[GGA-PBEsol] a-SiO2 terminated by OH at an areal density of 4.1 nm⁻², band of the N-C stretch of CH2 bonded to C and N (mixed with the N-C stretch of CH3 bonded to N; 2 modes per cell) at the reacting site after the step O-H* + O-Hf(NEtMe)3* → (O)2Hf(NEtMe)2* + HNEtMe (earlier: Hf(NEtMe)4 binds at O-H and loses NEtMe as HNEtMe), 1.5 nm² cell (remark: not checked against measurements; one small patch, and a learned potential made the glass; the product may have lower forms): absolute IR intensity A per cell (E-field perpendicular to the surface) = 2.7 km/mol
[rev-vdW-DF2] Si(001)-(2×1) surface terminated with hydrogen except at the reaction site, band of the Ge-N stretch of NH2 bonded to Ge (mixed with the wag of NH2 bonded to Ge; one mode per cell) at the reacting site after the step NH3(g) → NH2* + H* (at the two atoms of one dimer (bare Ge and bare Ge)), 2.4 nm² cell (remark: not checked against measurements; the product may have lower forms): absolute IR intensity A per cell (E-field perpendicular to the surface) = 1.1 km/mol